{"formula": "monoclinic sodium barium oxide (NaBa3O2)", "sg": "P21/m", "xc": "DFT (r2SCAN)", "remark": "relaxed again into space group Cmcm", "intrinsic resistivity at 300 K [μΩ·cm]": 80.3}
{"formula": "monoclinic Ga2Cu2SeS3", "sg": "C2", "xc": "TASK", "calculated band-gap energy [eV]": 1.68, "measured": "CuGaS1.5Se0.5 (alloy, I-42d): optical gap 2.14 eV (temperature not clearly stated, probably 77 K, absorption)"}
{"formula": "orthorhombic Nb2BN", "sg": "Cmcm", "xc": "phonons alone in r²SCAN, at 300 K", "mean free path of conduction electrons at 300 K with the r2SCAN meta-GGA [nm]": 8.0}
{"formula": "ZrFe4Al8", "sg": "I4/mmm", "xc": "DFT-PBEsol", "mean current spin polarization ⟨P⟩ (e-ph scattering only) [%]": 49, "maximum spin polarization of the phonon-limited current over all directions [%]": 53, "magnitude of the average transport spin polarization (electron–phonon scattering only) [%]": 49, "intrinsic (phonon-limited) resistivity along the easy transport direction at 300 K [μΩ·cm]": 17.33}